formula	space group	case	functional	minimum Be–C interatomic distance in charge state 0 [angstrom]	displacement of Be from the lattice site in charge state 0 [angstrom]	minimum Be–C interatomic distance in charge state -1 [angstrom]	displacement of Be from the lattice site in charge state -1 [angstrom]
3C-SiC	F-43m	Be on Si's site	HSE06 hybrid DFT	1.78	0.19	1.82	0.24